Calculated properties

Crystal	Symmetry	Case	Theory	Remark	Result
Ga₂ZnO₄	Imma, #74	p-type conduction	r²SCAN with spin–orbit coupling	-	S (600 K, doping 1e+18 cm⁻³) 786 μV/K; S (600 K, doping 1e+19 cm⁻³) 587 μV/K; S (600 K, doping 1e+20 cm⁻³) 389 μV/K; S (600 K, doping 1e+21 cm⁻³) 190 μV/K
ordered Hg₀.₅Zn₀.₅Se	P4̄m2, #115	electrons in the conduction band	HSE06 with spin–orbit coupling	-	S (600 K, doping 1e+18 cm⁻³) -264 μV/K; S (600 K, doping 1e+19 cm⁻³) -106 μV/K
ordered Mg₀.₅Cd₀.₅SiAs₂	I4̄, #82	electrons in the conduction band	r²SCAN with spin–orbit coupling	-	S (600 K, doping 1e+18 cm⁻³) -506 μV/K; S (600 K, doping 1e+19 cm⁻³) -316 μV/K; S (600 K, doping 1e+20 cm⁻³) -175 μV/K; S (600 K, doping 1e+21 cm⁻³) -81 μV/K
SrIn2O4	Pnma	electrons	r²SCAN with spin–orbit coupling	-	S (600 K, doping 1e+18 cm⁻³) -417 μV/K; S (600 K, doping 1e+19 cm⁻³) -225 μV/K; S (600 K, doping 1e+20 cm⁻³) -77 μV/K
gamma-InSe	-	p-type conduction	HSE06 with spin–orbit coupling	-	S (600 K, doping 1e+18 cm⁻³) 513 μV/K; S (600 K, doping 1e+19 cm⁻³) 317 μV/K; S (600 K, doping 1e+20 cm⁻³) 140 μV/K; S (600 K, doping 1e+21 cm⁻³) 39 μV/K
ordered GeTe₀.₅Se₀.₅	R3m, #160	p-type conduction	r²SCAN with spin–orbit coupling	The undoped crystal's own electrons and holes change the coefficient by 10 μV/K or more up to 10¹⁸ per cm³ at 300 K, up to 10¹⁹ at 600 K and up to 10²⁰ at 900 K, and the second set's often at heavier doping and lower temperature too. Those values, of which some even have their sign reversed, hang on the gap, and on giving electrons and holes the same relaxation time. r2SCAN usually makes a gap too narrow. HSE06 gives these bands a gap of 0.30 eV	S (600 K, doping 1e+18 cm⁻³) -77 μV/K; S (600 K, doping 1e+19 cm⁻³) 30 μV/K; S (600 K, doping 1e+20 cm⁻³) 128 μV/K; S (600 K, doping 1e+21 cm⁻³) 45 μV/K
Sc3InS6	R3	electrons	r²SCAN with spin–orbit coupling	-	S (600 K, doping 1e+18 cm⁻³) -698 μV/K; S (600 K, doping 1e+19 cm⁻³) -500 μV/K; S (600 K, doping 1e+20 cm⁻³) -303 μV/K; S (600 K, doping 1e+21 cm⁻³) -117 μV/K
InVO4	I41/amd	holes	r²SCAN with spin–orbit coupling	-	S (600 K, doping 1e+18 cm⁻³) 764 μV/K; S (600 K, doping 1e+19 cm⁻³) 566 μV/K; S (600 K, doping 1e+20 cm⁻³) 369 μV/K; S (600 K, doping 1e+21 cm⁻³) 183 μV/K
MgCaBaTe₃	Cmcm, #63	electrons in the conduction band	r²SCAN with spin–orbit coupling	-	S (600 K, doping 1e+18 cm⁻³) -486 μV/K; S (600 K, doping 1e+19 cm⁻³) -291 μV/K; S (600 K, doping 1e+20 cm⁻³) -120 μV/K
SnGe₂O₆	C2/c, #15	p-type conduction	r²SCAN with spin–orbit coupling	-	S (600 K, doping 1e+18 cm⁻³) 772 μV/K; S (600 K, doping 1e+19 cm⁻³) 574 μV/K; S (600 K, doping 1e+20 cm⁻³) 377 μV/K; S (600 K, doping 1e+21 cm⁻³) 188 μV/K
stannite SnCdAg₂S₄	-	p-type conduction	HSE06 with spin–orbit coupling	-	S (600 K, doping 1e+18 cm⁻³) 663 μV/K; S (600 K, doping 1e+19 cm⁻³) 465 μV/K; S (600 K, doping 1e+20 cm⁻³) 274 μV/K; S (600 K, doping 1e+21 cm⁻³) 125 μV/K
ZrCuKSe₃	Cmcm, #63	p-type conduction	r²SCAN with spin–orbit coupling	The undoped crystal's own electrons and holes change the coefficient by 10 μV/K or more up to 10¹⁹ per cm³ at 600 K and up to 10¹⁹ at 900 K, and the second set's often at heavier doping and lower temperature too. Those values hang on the gap, and on giving electrons and holes the same relaxation time. r2SCAN usually makes a gap too narrow. HSE06 gives these bands a gap of 0.96 eV	S (600 K, doping 1e+18 cm⁻³) 227 μV/K; S (600 K, doping 1e+19 cm⁻³) 347 μV/K; S (600 K, doping 1e+20 cm⁻³) 169 μV/K; S (600 K, doping 1e+21 cm⁻³) 53 μV/K
ZrLa₂O₅	Pnma, #62	p-type conduction	HSE06 with spin–orbit coupling	-	S (600 K, doping 1e+18 cm⁻³) 758 μV/K; S (600 K, doping 1e+19 cm⁻³) 560 μV/K; S (600 K, doping 1e+20 cm⁻³) 361 μV/K; S (600 K, doping 1e+21 cm⁻³) 164 μV/K
ordered K₁.₅Na₀.₅SO₄	P3̄m1, #164	electrons in the conduction band	r²SCAN with spin–orbit coupling	-	S (600 K, doping 1e+18 cm⁻³) -497 μV/K; S (600 K, doping 1e+19 cm⁻³) -302 μV/K; S (600 K, doping 1e+20 cm⁻³) -127 μV/K
BiBa₂SbS₅	Cmc2₁, #36	p-type conduction	HSE06 with spin–orbit coupling	-	S (600 K, doping 1e+18 cm⁻³) 42 μV/K; S (600 K, doping 1e+19 cm⁻³) 187 μV/K; S (600 K, doping 1e+20 cm⁻³) 186 μV/K; S (600 K, doping 1e+21 cm⁻³) 18 μV/K
AlAsO₄	I4̄, #82	p-type conduction	HSE06 with spin–orbit coupling	The holes are so heavy that they may hop rather than move in bands, which the calculation assumes	S (600 K, doping 1e+18 cm⁻³) 929 μV/K; S (600 K, doping 1e+19 cm⁻³) 731 μV/K; S (600 K, doping 1e+20 cm⁻³) 532 μV/K; S (600 K, doping 1e+21 cm⁻³) 333 μV/K